First-principles data

r2SCAN+rVV10//rev-vdW-DF2 run on reaction SiH3SiH2* → SiH3* + SiH2* on Mo/Si-terminated tetragonal MoSi2(110) (remark: the same calculation in rev-vdW-DF2 missed its lab check; an adsorbate has partly split) finished: forward barrier E_a,fwd, referenced to the adsorbed reactant = 0.64 eV
RPBE ΔSCF on r2SCAN+rVV10 geometries run on clean Ru(0001), Si atom (bonded to N and 3 C) of intact adsorbed trimethyl(pyrrolidino)silane, surface coverage 0.99 nm⁻² (remark: its lab check passed, but had no case like this; the hole is probably overscreened in this small cell) finished: binding energy E_b of the silicon 2p3/2 level with respect to the Fermi energy after calibration to one experimental line = 101.05 eV
HSE06 on r2SCAN+rVV10 geometries run on polar Pca2₁ ZrO2 containing Sr on 3.12% of cation sites together with compensating O-site vacancies on 1.56% of O sites, (111) film, -1% biaxial strain, one Zr31SrO63 SQS, lowest-barrier unconstrained switching path found, 32 f.u. finished: theoretical bandgap (at the transition state) = 5.30 eV
r²SCAN run on amorphous In-Ga-Zn oxide (In:Ga:Zn = 3:1:2), O atom (bonded to 3 In and 1 Zn; 2.85 Å from the defect) at interstitial H (charge -1; as H on metal; nearest metals In at 1.8 Å, Ga at 2.2 Å, Zn at 2.3 Å, In at 3.1 Å and In at 3.3 Å) (remark: such values missed their lab check; a learned potential made the glass; usually not the lowest form at this charge) finished: ¹⁷O quadrupole coupling constant (C_Q) = -1.53 MHz, asymmetry parameter of the nuclear quadrupole interaction = 0.83
r2SCAN + spin-orbit coupling + Boltzmann transport with a constant relaxation time run on tetragonal Hf2Hg (I4/mmm, #139), r2SCAN lattice parameters and atomic positions (remark: the same calculation in r2SCAN missed its lab check on Hall coefficients for a constant mean free path; the lattice has imaginary phonons at 295 K in one or more functionals; the mean Hall coefficient's sign depends on the scattering that is assumed) finished: ordinary Hall effect (OHE) coefficient in a weak a-axis magnetic field at 295 K (negative for electrons) = -1.58 ×10⁻¹⁰ m³/C, normal Hall coefficient at 295 K in a weak magnetic field parallel to c (negative for n-type conduction) = 0.775 ×10⁻¹⁰ m³/C, low-field ordinary Hall constant at 295 K, averaged over field directions (positive if hole-like) = -0.793 ×10⁻¹⁰ m³/C
scalar-relativistic LDA run on pair of neutral S and Pd atoms in vacuum, head-on approach along the lowest potential curve found, at the stated c.m. energy (remark: not checked against measurements) finished: r_min(E = 1 eV) = 1.591 angstrom, r_min(E = 3 eV) = 1.536 angstrom, r_min(E = 10 eV) = 1.409 angstrom, r_min(E = 30 eV) = 1.229 angstrom, r_min(E = 100 eV) = 0.998 angstrom, r_min(E = 300 eV) = 0.786 angstrom
HSE06 on r2SCAN geometries run on P-doped 3C-SiC (F-43m) with 3.7% of the Si sites substituted (1.8×10²¹ cm⁻³), neutral dopants in a periodic supercell, undoped r2SCAN lattice parameters, without SOC (remark: not checked against measurements) finished: Fermi level relative to the conduction band minimum of the undoped host at the same electron concentration with a jellium background = 0.745 eV
r²SCAN run on amorphous indium gallium oxide with an atomic In:Ga ratio of 1:1, O atom (bonded to 1 In and 2 Ga; 3.88 Å from the defect) at interstitial H (charge +1; as a hydroxyl; nearest metals Ga at 2.4 Å, In at 2.7 Å, Ga at 3.0 Å, Ga at 3.0 Å and In at 3.1 Å) (remark: such values missed their lab check; a learned potential made the glass) finished: ¹⁷O quadrupole coupling constant (C_Q) = 5.08 MHz, asymmetry parameter of the nuclear quadrupole interaction = 0.86